{"formula": "single selenium atom adsorbed on a suspended GaSe monolayer", "xc": "dielectric-dependent range-separated hybrid r2SCAN", "remark": "the same atoms are lower as another defect; such values missed their lab check", "charge-state transition level (+/0) referenced to the VBM [eV]": 0.66, "charge-state transition level (+/0) under the CBM [eV]": 3.08, "Fermi-level position of the +1/0 charge-state transition, with the vacuum level as zero [eV]": -6.13, "charge-state transition level (0/−) referenced to the VBM [eV]": 3.18, "charge-state transition level (0/−) under the CBM [eV]": 0.56, "Fermi-level position of the 0/-1 charge-state transition, with the vacuum level as zero [eV]": -3.61}
{"formula": "bare amorphous InGaZnO4", "case": "surface Ga atom (bonded to 4 O, and to C of the adsorbate; 0.9 Å below the adsorbate-free surface's top heavy atom) beside intact adsorbed MgCp2, coverage 0.86 per nm²", "xc": "HSE06 ΔSCF on r2SCAN+rVV10 geometries", "remark": "its lab check passed, but had no case like this; one small patch, and a learned potential made the glass; partly dissociated, with a bond stretched by over 18%; its calibration, in a metal, may not carry over; at best metastable, as a reacted form is lower", "binding energy Eb of the gallium 2p3/2 level with respect to the vacuum level of the surface without adsorbates (calibrated to one measured line) [eV]": 1122.96}
{"formula": "the gas-phase reaction Be(NEt2)2 → Be(NHEt)(NEt2) + C2H4", "xc": "ωB97M-V//PBE0-D3(BJ)", "remark": "not checked against measurements", "ΔH‡_298K for a single step [kJ mol⁻¹]": 286.8, "Δ‡G (one step, 298 K, 1 bar) [kJ mol⁻¹]": 286, "Δ‡G (one step, 500 K, 1 bar) [kJ mol⁻¹]": 285, "Δ‡G (one step, 700 K, 1 bar) [kJ mol⁻¹]": 285}
{"formula": "tetragonal tungsten disilicide (WSi2)", "sg": "I4/mmm", "case": "Al_Si, chemical potentials bounded by the elemental phases or spontaneous vacancy formation, competing compounds not considered", "xc": "PBEsol on r2SCAN geometries", "remark": "not checked against measurements; may not be converged with the cell's size", "solution energy of Al under W-rich conditions, relative to bulk Al [eV]": -0.52, "solution energy of Al under Si-rich conditions, relative to bulk Al [eV]": 0.15}
{"formula": "epitaxial Fe strained to the in-plane lattice of Ti(0001)", "case": "2 ML film", "xc": "r2SCAN+rVV10", "remark": "the slab's magnetism may be an artefact", "electron work function [eV]": 4.11, "closest film–substrate contact to Ti, first film layer [Å]": 2.64, "unsigned Hirshfeld spin moment per atom in the outermost layer [μB]": 3.19, "top-layer d-band centroid relative to the Fermi energy [eV]": -1.27}
{"formula": "free-standing (111) slab of polar orthorhombic (Pca21) ZrO2 with 8 cation layers", "case": "polar c axis, 4 O replaced with F (2 F per O) on each face of a 46 Å² surface cell", "xc": "r2SCAN+rVV10", "remark": "not checked against measurements; the k-mesh can miss a band edge", "bulk-based EA of the positively polarized surface [eV]": 3.47, "bulk-based EA of the negatively polarized surface [eV]": 5.36}
{"formula": "gaseous [Cu(NEtMe)]2", "xc": "PBE0-D3(BJ)", "d(Cu-N), centre to ligand [Å]": 1.995, "IAO charge on the central Cu [e]": 0.53, "QTAIM charge on the central Cu [e]": 0.48, "d(M···M), M = central atom [Å]": 2.271}
{"formula": "Si0.5Ge0.5(100) 2×1 with a single Cl bonded to each dimer atom", "case": "etch step H(g) → H (on its neighbour Si), with the surface's Ge-Si parted (the first reaction of H• near the Ge-Si dimer bond of (*Si)2(*SiCl)GeCl), site with one Si atom initially bonded to one Cl (2.04 Å) and three Ge (2.38, 2.39, 2.46 Å), 1.22 nm² surface cell", "xc": "r2SCAN+rVV10", "remark": "not checked against measurements; its electronic state is in doubt; one random arrangement of the alloy", "energy of reaction, separated reactants to product [eV]": -1.14}
{"formula": "In-Ga-Zn oxide (amorphous, 2:1:1 metal atomic ratio)", "case": "O atom (bonded to 2 In and 1 Ga; 3.90 Å from the defect) at interstitial H (charge -1; as a hydroxyl; nearest metals Ga at 2.4 Å, In at 2.7 Å, In at 2.7 Å, In at 2.8 Å and In at 2.8 Å)", "xc": "r2SCAN", "remark": "not checked against measurements; a learned potential made the glass; metals trap two of the electrons, and in HSE06 such forms are almost never as stable as charge +1; without the cell's charged background, about 0.2 eV higher per unit of positive charge; with the core hole its sign may differ", "initial-state ΔBE(O 1s) vs. the O mean in the defect-free film [eV]": -0.14, "change in the atom's initial-state O 1s binding energy on introducing the defect [eV]": -0.06}
{"formula": "Me2AlCl adsorbed on the Si(100)-(2×1) surface with each dimer atom capped by one Br", "case": "coverage 0.85 per nm², reacted: split into AlCH3ClBr (with Br from the surface, unbound) and CH3 (on Si), 1 Al-C bond opened", "xc": "ωB97M-V//r2SCAN+rVV10", "remark": "not checked against measurements; counts from the monomer, though the vapour can be largely dimers; other products may be lower", "energy of reactive adsorption from the gas phase, negative for exothermic adsorption [eV]": -1.35}
{"formula": "clean (110) surface of tungsten", "case": "bis(ethylbenzene)molybdenum adsorbed on a full inhibitor layer of bis(dimethylamino)dimethylsilane (bound by SiMe2(NMe2)2 → SiC4H12N* + C2H6N*; 1.3 per nm²), less one molecule per cell,, slab cell with a surface area of 1.48 nm²", "xc": "transition-state theory on r2SCAN+rVV10", "remark": "not checked against measurements; a structure isn't fully relaxed; crowded by its periodic images; with estimated vibrations", "Arrhenius parameter Ea of molecular desorption at 250 °C [eV]": 3.24, "log10 of the desorption prefactor of the molecularly adsorbed species in s⁻¹ at 250 °C": 19.9, "log10(k_des/s⁻¹) for molecular desorption at 150 °C": -18.7, "log10(k_des/s⁻¹) for molecular desorption at 250 °C": -11.3, "log10(k_des/s⁻¹) for molecular desorption at 350 °C": -6.3}
{"formula": "gaseous AlCl(NH2)2", "case": "name: diamidochloroaluminium", "xc": "B2GP-PLYP-D3(BJ)//ωB97X-D3(BJ)", "remark": "not checked against measurements", "adiabatic ionization energy (AIE) [eV]": 9.43}
{"formula": "θ-alumina", "case": "V_O, charge -1, spin 1/2, on the O site with 3 Al at a mean 1.79 Å, about Cs symmetry, nucleus: O with 3 Al at 1.75 to 1.87 Å, 5.73 Å from the atom with the most spin", "xc": "HSE06", "smallest-magnitude principal value of the ¹⁷O hyperfine tensor [MHz]": -13.8, "principal component of A(¹⁷O) with the second-largest magnitude [MHz]": -13.8, "principal component of A(¹⁷O) with the largest absolute value [MHz]": -19.6, "core-polarization contribution to the ¹⁷O isotropic hyperfine coupling constant [MHz]": 1.17}
{"formula": "clean (110) surface of RuAl", "case": "surface Ru atom (bonded to 6 Al and 4 Ru, and to C of the adsorbate; 0.1 Å above the adsorbate-free surface's top heavy atom; one of 2 alike) beside reacted Co(CO)3(NO) (split into C2CoNO3 (on Al and Ru) and CO (on Ru)), adsorption density 1.00 nm⁻²", "xc": "r2SCAN on r2SCAN+rVV10 geometries", "remark": "other products may be lower", "ground-state QTAIM charge of Ru [e]": -1.27, "Ru Bader charge (core-hole state, incl. hole charge) [e]": -1.23}
{"formula": "the reaction SiHI* → SiI* + H* on Si-terminated ZrSi2(021) (axes c < a < b)", "xc": "r2SCAN+rVV10//rev-vdW-DF2", "remark": "the same calculation in rev-vdW-DF2 missed its lab check", "activation energy from the adsorbed reactant [eV]": 0.28}
{"formula": "pristine copper (111) substrate", "case": "Al atom (bonded to 3 C, and to 3 Cu of the surface) of intact adsorbed AlMe3, adsorption density 1.14 nm⁻²", "xc": "RPBE ΔSCF on r2SCAN+rVV10 geometries", "remark": "not checked against measurements", "core-level Al 2p3/2 binding-energy shift (relative to Al bonded to 3 C in gaseous AlMe3, after adding the adsorbate-free surface's work function) [eV]": -2.33}
{"formula": "Se_ads on the S surface of free-standing monolayer 2H-MoSSe (Janus)", "xc": "rev-vdW-DF2", "charge state with the lowest formation energy at midgap EF [e]": 0.00}
{"formula": "a free-standing (110) film of 5 cation layers cut from polar orthorhombic (Pmn21) HfO2", "case": "indexed on a 3.4 × 5.1 × 3.8 Å cell, with 2 H2O taken up on each face per 47 Å² cell", "xc": "one-shot HSE06 on r2SCAN+rVV10 orbitals and geometries", "remark": "not checked against measurements", "ΔE vs. bulk m-phase (P21/c) and free H2O at 0 K [meV per cation]": 244.7, "E(parent bulk) − E(monoclinic P21/c bulk) [meV per cation]": 136.2}
{"formula": "fluorinated rutile GeO2(110), with 5.6 terminal F and 5.6 bridging F per nm²", "case": "etch step *GeF2 + HF(g) → *GeF2-F + H (on 1 O) (HF splitting its H-F bond), at a site with one Ge that starts bonded to O at 1.84, O at 1.84, O at 1.86, O at 1.86, F at 1.92 and F at 1.92 Å, 1.07 nm² cell", "xc": "r2SCAN+rVV10", "remark": "not checked against measurements; other bonds change too; sensitive to the slab's thickness", "intrinsic activation barrier (referenced to the adsorbed reactants) [eV]": 2.02, "transition state energy ETS referenced to the free reactants [eV]": 1.66}
{"formula": "β-silicon nitride", "case": "Mn_Si, net spin moment: 3 μB for charge 0, 4 μB for charge -1", "xc": "HSE06", "remark": "such values missed their lab check", "0 K emission peak width (FWHM) for capture of a CBM electron by the 0 charge state [eV]": 0.62, "emission FWHM at 0 K for hole capture in charge state -1 [eV]": 0.56}
{"formula": "a-InGaZnO (In:Ga:Zn = 1:2:1) with one O atom replaced by N", "case": "on a fourfold-coordinated O site with Zn (1.93, 1.94, 2.01 Å) and Ga (2.02 Å) neighbors in the pristine host", "xc": "r2SCAN", "remark": "a learned potential made the glass; not checked against measurements, and a related check on crystals missed; a single hole may be bound too weakly; one site in one model", "charge-state transition level (+/0) under the CBM [eV]": 0.88, "charge-state transition level (0/−) under the CBM [eV]": 0.40, "charge-state transition level (+/0) referenced to the VBM [eV]": 0.52, "charge-state transition level (0/−) referenced to the VBM [eV]": 1.01}
{"formula": "a-Al2O3 on a-InGa3Zn2O8", "case": "added Cl atom (bonded to 1 Zn at 2.36 Å, 1 Al at 2.52 Å and 1 Ga at 2.52 Å; 0.8 Å into the amorphous InGa3Zn2O8 from the interface) at an O vacancy with added Cl (charge +1; 0.8 Å into the amorphous InGa3Zn2O8 from the interface) in a stack", "xc": "HSE06 ΔSCF", "remark": "atoms' shifts narrowly missed their lab check; one small model of the interface", "Cl 2p3/2 BE vs. amorphous InGa3Zn2O8 VBM (calibrated to one measured line) [eV]": 197.10}
{"formula": "pristine molybdenum (110) substrate", "case": "surface Mo atom (bonded to 10 Mo, and to 2 F and N of the adsorbate; 0.1 Å above the adsorbate-free surface's top heavy atom) beside reacted NF3 (split into N (on Mo) and 3 × F (on Mo)), adsorption density 0.89 nm⁻²", "xc": "r2SCAN ΔSCF on r2SCAN+rVV10 geometries", "remark": "its lab check passed, but had no case like this; other products may be lower", "binding energy Eb of the molybdenum 3d5/2 level with respect to the Fermi energy after calibration to one experimental line [eV]": 228.14, "XPS chemical shift of Mo 3d5/2 from the substrate component [eV]": 0.24, "initial-state contribution to the Mo 3d5/2 core-level shift relative to the substrate peak [eV]": 0.51, "core-hole screening contribution to the Mo 3d5/2 BE shift relative to the substrate signal [eV]": -0.27}
{"formula": "porous organosilica glass (SiCOH) with Me/Si = 2/3 (simulation cell: Si27C18O45H54)", "case": "one triplet O2 molecule", "xc": "rev-vdW-DF2 on r2SCAN+rVV10 geometries", "remark": "not checked against measurements; the glass is a bond-switching model; the search can miss sites where the gas takes an electron or reacts", "incorporation energy at the lowest-energy site (relative to the isolated gas species, negative if bound, median of 5 supercells) [eV]": -0.19}